Formula & System & Functional & Remark & Total spin magnetization in charge state +4 [Bohr magnetons] \\
\hline
vacant O site with 2 additional H near the a-SiO2/a-InGaZnO4 interface (model #2) & 5.7 Å into the amorphous SiO2 from interface 2 & HSE06 & one site in one model; the passivant doesn't stay bonded at the defect & 0.00 \\